gaseous tris(trimethylsilyl)antimony (Sb(SiMe3)3), Si atom (bonded to 3 C and Sb; one of 3 alike), gas phase, single molecule | r2SCAN on r2SCAN+rVV10 geometries | Bader charge of Si (ground state) 2.21 e | Bader charge of Si (with the core hole, counting its charge) 1.22 e
4H-silicon carbide, V_C-O_C, 4H polytype, charge state +2, at the C site with 4 Si neighbors at 1.89 Å and the C site with 4 Si neighbors at 1.88–1.90 Å | r2SCAN (remark: the vacancy's electrons may be shared out unevenly) | Bader charge of Si (one atom 1.5 Å from the defect's centre) 1.15 e | Bader charge of Si (one atom 2.0 Å from the defect's centre) 2.81 e | Bader charge of Si (mean over 2 atoms 2.5 Å from the defect's centre) 2.23 e | Bader charge of C (mean over 2 atoms 2.6 Å from the defect's centre) -2.73 e | Bader charge of C (mean over 2 atoms 2.7 Å from the defect's centre) -2.64 e | Bader charge of Si (mean over 2 atoms 3.0 Å from the defect's centre) 2.80 e
bare Si(100), with buckled dimers (p(2×2)), surface Si atom (bonded to H and 3 Si; 0.3 Å below the adsorbate-free surface's top heavy atom) beside reacted H2S (split into SH (on Si) and H (on Si)), coverage 0.85 per nm² | r2SCAN on r2SCAN+rVV10 geometries (remark: other products may be lower) | Bader charge of Si (ground state) 0.73 e | Bader charge of Si (with the core hole, counting its charge) -0.71 e
SiO₂(101) (α-cristobalite, OSiMe3: 2.4 nm⁻², OH: 2.4 nm⁻²), surface Si atom (bonded to O and 2 C, and to O of the adsorbate; 1.3 Å below the adsorbate-free surface's top heavy atom) beside reacted acetone (turned into C4H9O (with CH3 from the slab, on Si)), areal coverage of 0.61 per square nanometer | r2SCAN on r2SCAN+rVV10 geometries (remark: one of several forms of this termination; other products may be lower) | Bader charge of Si (ground state) 3.01 e | Bader charge of Si (with the core hole, counting its charge) 2.60 e